LAK on r2SCAN geometries gives a Ga atom (neighbours O at 1.83, 1.88, 1.93, 1.95 and 2.14 Å; nearest metal Ga at 2.91 Å; 3.73 Å from the defect) at interstitial H (charge 0; as a hydroxyl; nearest metals Ga at 2.2 Å, Ga at 2.6 Å, Ga at 2.7 Å, Ga at 2.7 Å and Ga at 2.7 Å) in amorphous Ga2O3 (remark: a learned potential made the glass; this form is never the stable one in HSE06) a spin-up minus spin-down s-electron count in the atomic PAW sphere of -0.001 electrons, a p-electron spin moment of the atom within its PAW sphere of -0.002 electrons and a d-orbital spin population in the atom's PAW sphere of -0.001 electrons. r²SCAN gives an O atom (bonded to 1 In, 1 Ga and 2 Zn; 3.08 Å from the defect) at an O vacancy (charge 0; the missing O was bonded to 2 In, 1 Ga and 1 Zn; nearest metals In at 1.8 Å, Zn at 1.9 Å, Ga at 2.2 Å, In at 2.7 Å and Zn at 3.2 Å) in amorphous form of InGaZnO₄ (remark: such values missed their lab check; a learned potential made the glass; the sign means little, as η is near 1) a nuclear quadrupole coupling constant C_Q of ¹⁷O of 2.24 MHz and an electric field gradient asymmetry parameter of 0.92. scalar-relativistic MP2 predicts that an isolated F⁰–Xe⁰ atom pair (zero of energy at infinitely separated atoms, lowest electronic state obtained) (remark: not checked against measurements) has an energy relative to the separated atoms at R = 1.1 Å of 48.54 eV, an energy relative to the separated atoms at R = 1.2 Å of 29.46 eV, an energy relative to the separated atoms at R = 1.3 Å of 17.93 eV, an energy relative to the separated atoms at R = 1.4 Å of 10.92 eV, an energy relative to the separated atoms at R = 1.5 Å of 6.597 eV and an energy relative to the separated atoms at R = 1.6 Å of 3.883 eV. CCSD(T)//ωB97X-D3(BJ) predicts that the gas-phase electron-impact dissociative ionization GeCl₂(OH) + e⁻ → OH⁺ + GeCl₂ + 2e⁻ (remark: not checked against measurements) has a 0 K thermochemical threshold energy of 15.15 eV.